Calculated properties

At the DFT-r2SCAN level, Fr2KYI6 (Fm-3m) (remark: doubtful) shows an electron effective mass m* of 1.18 m_e.
According to DFT (LDA), FeGa (Pm-3m) has a Debye temperature (elastic) of 488.6 K.